DFT results

We ran PBEsol on the band of the symmetric C-H stretch of CH3 bonded to Si (3 modes per cell) at the reacting site before the step O-SiMe3* + SiCl4 → O-SiCl3* + SiMe3Cl (earlier: SiMe3(NMe2) binds at O-H and loses NMe2 as HNMe2) on hydroxylated (101) face of α-cristobalite SiO2 with 4.9 OH nm⁻² present as single silanols (slab model with a cell area of 1.6 nm²) (remark: such values missed their lab check in r2SCAN+rVV10) and found that its mean harmonic wavenumber weighted by IR intensity is 2945 cm⁻¹.